First-principles data

When the reaction O-H* + RuCpEt(CO)2 → O-RuEt(CO)2* + CpH (RuCpEt(CO)2 = dicarbonyl(cyclopentadienyl)(ethyl)ruthenium) on a-Al2O3 (7.2 OH/nm²) (1.11 nm² cell, gas at 10 Pa) is calculated with transition-state theory on optB88-vdW//r2SCAN+rVV10 (remark: r2SCAN+rVV10 missed its lab check on sticking probabilities; a higher saddle may lie on the way; includes a surface proton's move; one patch of a glass that a learned potential made; the slab has a lower form), the activation energy of the reaction from the adsorbed state, from the local Arrhenius slope at 250 °C is 1.03 eV and the log10 k_fwd (k_fwd in s⁻¹, adsorbed reactant) at 250 °C is 2.8.
When substitutional hydrogen on an oxygen site, H_O, in amorphous indium gallium zinc oxide (In:Ga:Zn = 3:2:1) (charge 0, with H bonded to Zn at 1.74 Å, Zn at 1.80 Å, and 2.55 Å from the nearest O) is calculated with r2SCAN (remark: a learned potential made the glass), the Bader charge on H is -0.44 e.
We ran r2SCAN+rVV10 on a surface O atom (bonded to Si, and to Hf of the adsorbate; 0.3 Å below the adsorbate-free surface's top heavy atom) beside the adsorbed product of the step O-Hf(NEt2)3* + NH3 → O-Hf(NH2)(NEt2)2* + HNEt2 (earlier: Hf(NEt2)4 binds at O-H and loses NEt2 as HNEt2) on (101) surface of α-cristobalite SiO2 with a single-silanol density of 4.9 nm⁻² (coverage 0.61 per nm²) (remark: the product may have lower forms) and found that its length of the O–Si bond is 1.59 Å and its d(O–Hf_ads) is 1.98 Å.
When gaseous CoCl2(PH3) (name: dichloro(phosphine)cobalt) is calculated with ωB97X-D3(BJ), the Hirshfeld atomic charge of Co is 0.30 e, the Hirshfeld charge q(Cl) per atom is -0.30 e, the Hirshfeld charge on PH3 is 0.30 e, the Hirshfeld N_α − N_β for the Co atom is 2.64, the Hirshfeld spin density on each chlorine atom is 0.14 and the net spin on coordinated PH₃ by Hirshfeld partitioning is 0.09.
We ran r2SCAN with semicore states on an O atom (bonded to 3 In at 2.10 to 2.14 Å) in amorphous In2O3 (defect-free, quenched sample 2) (remark: such values missed their lab check; a learned potential made the glass) and found that its C_Q(¹⁷O) is 4.97 MHz.
When an isolated pair of neutral H and Te atoms (lowest electronic state found, relative to the separate atoms) is calculated with scalar-relativistic LDA (remark: not checked against measurements), the energy relative to the separated atoms at R = 0.05 Å is 9689.0 eV, the energy relative to the separated atoms at R = 0.07 Å is 6046.2 eV, the energy relative to the separated atoms at R = 0.1 Å is 3508.7 eV, the energy relative to the separated atoms at R = 0.125 Å is 2426.7 eV, the energy relative to the separated atoms at R = 0.15 Å is 1771.8 eV and the energy relative to the separated atoms at R = 0.2 Å is 1057.9 eV.
When the reaction hfac* + HI* → Hhfac* + I* on Ru(0001) (Hhfac: hexafluoroacetylacetone (enol), hfac: hexafluoroacetylacetonate) is calculated with optB88-vdW//rev-vdW-DF2 (remark: the same calculation in rev-vdW-DF2 missed its lab check; a lower minimum lies just before the saddle; the top lies below the separated reactants or products), the activation barrier with respect to the separately adsorbed reactants is -0.23 eV.
We ran r2SCAN ΔSCF on a germanium atom occupying a gallium lattice site neighboring a hydrogen interstitial in GaN (gallium nitride) (charge 0, atom: N with 4 Ga at 1.93 to 1.96 Å, 2.4 Å from the defect) (remark: such values missed their lab check) and found that its N 1s core-level binding energy shift from the defect-free crystal is -0.23 eV, its initial-state contribution to the N 1s core-level shift relative to the perfect crystal is -0.21 eV and its final-state contribution to the N 1s core-level shift relative to the perfect crystal is -0.02 eV.
We ran HSE06 on a lithium atom occupying a zinc lattice site neighboring a hydrogen interstitial in InGaZnO4 (IGZO) (P2/m) (Ga and Zn ordered in rows, charge +1, spin 1/2, about C1 symmetry, nucleus: Zn with 4 O at 1.93 to 1.98 Å, 2.53 Å from the atom with the most spin) (remark: the isotropic part lacks core polarization) and found that its isotropic hyperfine coupling constant of ⁶⁷Zn is -16.7 MHz and its axial component (A∥ − A_iso)/2 of the ⁶⁷Zn hyperfine tensor is 1.83 MHz.
We ran r2SCAN+rVV10 on a 4-atom Ta cluster on bare MgO(100) (lowest form found, unreacted with the surface) (remark: this method missed its lab check) and found that its binding energy per atom relative to isolated adatoms (positive = bound) is 3.09 eV, its E_detach (one atom to an isolated adatom) is 5.13 eV, its energy per atom relative to the bulk metal is 3.27 eV, its binding energy per atom relative to free atoms (positive = bound) is 5.03 eV and its E_2 + E_2 − E_N (adsorbed clusters, N the total number of atoms) is 4.78 eV.
We ran r2SCAN+rVV10 on P21/c ZrO2 co-doped with 6.25% Al and 3.12% Ge on the cation sublattice, charge-compensated by vacancies on 1.56% of O sites (stress-free, one quasi-random Zr29Al2GeO63 cell) and found that its ECN of O is 3.2 and its mean bond distance of O to its bonded neighbours is 2.104 Å.
We ran PBE0-D3(BJ)//ωB97X-D3(BJ) on gas-phase TiCl(NH2)2⁺ production via e⁻ + TiCl(NH2)3 → TiCl(NH2)2⁺ + NH2 + 2e⁻ (remark: not checked against measurements) and found that its thermochemical threshold E_th(0 K) is 10.68 eV.
We ran harmonic transition-state theory on rev-vdW-DF2 on the reaction CH2CH* → CH2C* + H* on Al-terminated Al3Ti(110) (remark: this method missed its lab check on barriers) and found that its log10(k_f/s⁻¹) at 200 °C is 9.8, its log10(k_f/s⁻¹) at 300 °C is 10.4, its log10(k_f/s⁻¹) at 400 °C is 10.9 and its log10 of the reverse reaction rate per site in s⁻¹ at unit coverages and 300 °C is 9.7.
We ran PBE0-D3(BJ)/SMD//B3LYP-D4 on the cleavage of the Si–N bond in the silicon nitride model cluster Si(OH)3-NH2 by aqueous OH⁻ in the presence of N(CH3)4⁺ (3 further explicit waters, etchant at 1 mol/L, its parts already together, associative path) (remark: this method missed its lab check) and found that its ΔG of the product complex vs. separated reactants (25 °C) is -61.2 kJ/mol.
When the Zn + Nb system (two neutral atoms in free space) (lowest electronic state found, spin-unrestricted) is calculated with scalar-relativistic MP2 (remark: unlike r2SCAN's), the 2M_S at R = 1.4 Å is 3.
When polar orthorhombic (Pca21) ZrO2 with Sc on 6.25% of the cation sites and compensating vacancies on 1.56% of the O sites ((111) film at +1% biaxial strain, one quasi-random Zr30Sc2O63 cell) is calculated with LDA (remark: not checked against measurements), the cell length a is 5.220 Å, the cell parameter b is 5.029 Å and the c lattice parameter is 5.064 Å.
When an O atom (neighbours Ga at 1.86 Å (which has 4 O), In at 2.10 Å (5 O), In at 2.11 Å (4 O); 3.51 Å from the defect) at an O vacancy (charge +1; the missing O was bonded to 1 In, 1 Ga and 2 Zn; nearest metals Zn at 1.8 Å, In at 2.0 Å, Zn at 2.3 Å, Ga at 2.5 Å and Zn at 3.2 Å) in amorphous indium gallium zinc oxide with an atomic ratio of In:Ga:Zn = 1:1:2 is calculated with HSE06 on r2SCAN geometries (remark: a learned potential made the glass; it may ionize in a larger cell; this form is never the stable one in HSE06), the N_s↑ − N_s↓ in the atom's PAW sphere is 0.008 electrons and the n_p↑ − n_p↓ within the atomic PAW sphere is 0.044 electrons.
When an adatom of Se on free-standing monolayer 1T-ZrSe2 is calculated with dielectric-dependent range-separated hybrid r2SCAN (remark: such values missed their lab check), the (2+/0) transition level above the valence band is 0.12 eV, the (2+/0) transition level below the conduction band is 1.70 eV, the (+2/0) charge transition level relative to the vacuum level is -6.37 eV, the (0/2-) transition level above the valence band is 1.51 eV, the (0/2-) transition level below the conduction band is 0.32 eV and the (0/-2) charge transition level relative to the vacuum level is -4.99 eV.
When the second intermediate in the aqueous cleavage of the Ge-O bond of GeF3-OSiH3 (a cluster model of SiGe's oxide) by HF (3 further explicit waters, etchant at 1 mol/L, associative path; at this point: adduct) is calculated with B3LYP-D4/C-PCM, the Ge–O distance to the leaving group is 1.879 Å.
When single Bi atom on freestanding 1H-WSe2 monolayer with two adjacent Se column vacancies (four Se atoms missing) (at the transition state for passing through) is calculated with r2SCAN+rVV10, the out-of-plane distance from the centre plane of the sheet is 1.03 Å, the Bader charge on the Bi atom is -0.12 e, the m_Hirshfeld(Bi) is 0.03 μ_B, the total spin magnetic moment is 1 μ_B, the minimum Bi–W distance is 2.62 Å and the structural deformation energy of the sheet is 3.40 eV.
We ran HSE06 on La on Hf's site in a stack of amorphous HfO2 and amorphous SiO2 between TiN(001) electrodes with 1.7 more O per nm² (11.2 Å from the electrode's outer plane at interface 2 (with the amorphous SiO2) and 0.3 Å from the boundary between the oxides, in the amorphous HfO2, at a site bonded to 6 O, 8.6×10¹³ per cm²) (remark: one site in one model; the charge is unsure) and found that its defect charge state with E_F aligned to the electrode Fermi level is -1 e.
We ran PBEsol on cubic rock salt Al0.75Sc0.25N:O (O on 12.5% of anion sites) with compensating cation vacancies on 4.17% of cation sites (stress-free, one quasi-random Al34Sc12N42O6 cell) (remark: the same calculation in r2SCAN+rVV10 missed its lab check) and found that its energy relative to the wurtzite phase is 60.1 meV per formula unit.
We ran r2SCAN-D4//ωB97X-D3(BJ) on the gas-phase reaction e + AuBr3 → AuBr2 + Br⁺ + 2e (remark: not checked against measurements; includes a large, rough spin-orbit shift) and found that its thermochemical threshold E_th(0 K) is 12.77 eV.
When an O atom (bonded to 4 Zn; 3.03 Å from the defect) at an O vacancy (charge +2; the missing O was bonded to 2 In and 2 Zn; nearest metals Zn at 2.1 Å, In at 2.3 Å, In at 2.5 Å, Zn at 3.0 Å and Zn at 3.1 Å) in amorphous In-Zn-O with In:Zn = 1:1 is calculated with HSE06 on r2SCAN geometries (remark: such values missed their lab check; a learned potential made the glass), the C_Q(¹⁷O) is 3.28 MHz.